First-principles data

HSE06 on r2SCAN geometries predicts that ZnO (hexagonal, P63mc) with 6.25% Bi occupancy on the Zn site (2.6×10²¹ cm⁻³) (periodic dopants in the neutral charge state, lattice vectors of the r2SCAN-relaxed undoped host, spin-orbit effects omitted) (remark: not checked against measurements) has a Fermi level position above the CBM (pristine host, same electron density, compensating jellium) of 1.854 eV.
HSE06 on r2SCAN geometries gives ZnO (P63mc) with P on 2.78% of the Zn sites (1.2×10²¹ cm⁻³) (periodic array of neutral dopants, at the undoped r2SCAN lattice, site symmetry m, no spin-orbit coupling) (remark: not checked against measurements; another form is close in energy, and other methods may prefer it) a Fermi level position above the CBM (pristine host, same electron density, compensating jellium) of 1.214 eV.
LAK on r2SCAN geometries gives Zn2SnO4 (P4122) doped with 1.5×10^21 cm^-3 F on O sites (3.12% substitution) (dopants neutral and periodically repeated, neighbours 3 Zn and 1 Sn, cell held at the undoped r2SCAN lattice, Wyckoff site symmetry 1, SOC off) (remark: not checked against measurements; another form is close in energy, and other methods may prefer it) a Fermi level relative to the conduction band minimum of 1.345 eV.
DFT (r2SCAN) predicts that hexagonal ZnO (P63mc) in which V substitutes for 1.39% of the Zn (dopant concentration 5.9×10²⁰ cm⁻³) (periodic dopants in the neutral charge state, lattice vectors of the r2SCAN-relaxed undoped host, spin-orbit effects omitted) (remark: not checked against measurements) has a Fermi level position above the CBM (pristine host, same electron density, compensating jellium) of 0.872 eV.
DFT (r2SCAN) gives the P-4m2 phase of Si3Ge with bismuth substituted for 1.56% of its germanium atoms (1.9×10²⁰ dopants per cm³) (ordered alloy supercell, periodic charge-neutral doping, pristine r2SCAN lattice constants, SOC not included) (remark: not checked against measurements; the sampled k-points may miss some valleys) a Fermi level relative to the conduction band minimum of 0.236 eV.
TASK on r2SCAN geometries predicts that anatase TiO2 (I41/amd) with a 6.25% Sb fraction on the Ti sublattice (1.8×10²¹ cm⁻³) (periodic dopants in the neutral charge state, lattice vectors of the r2SCAN-relaxed undoped host, spin-orbit effects omitted) (remark: not checked against measurements) has a Fermi level position above the CBM (pristine host, same electron density, compensating jellium) of 0.435 eV.
LAK on r2SCAN geometries gives the P-4m2 phase of InAlP2 with silicon substituted for 6.25% of its aluminum atoms (6.8×10²⁰ dopants per cm³) (ordered alloy supercell, periodic charge-neutral doping, pristine r2SCAN lattice constants, SOC not included) (remark: not checked against measurements; the sampled k-points may miss some valleys) a Fermi level relative to the conduction band minimum of 0.179 eV.